Calculated properties

compound, system, method, remark, vertical emission energy for radiative electron capture at charge state 0 [eV], vertical photoionisation energy for electron release from charge state -1 [eV], "vertical luminescence energy for valence-band hole capture, initial defect charge -1 [eV]", "vertical valence-band-to-defect transition energy, initial charge 0 [eV]"
cubic diamond (C), "substitutional Ga (GaC), total magnetic moment 1 μB for q = 0 and 0 μB for q = -1", HSE06, such energies were too low in their lab check, 4.05, 4.51, 0.79, 1.25